First-principles data

When BW (I41/amd) is measured, the formation enthalpy is -17 kcal/mol (298 K). When α-BW (No. 141) is calculated with GGA-PBE, the formation energy from the elements is -0.37 eV/atom.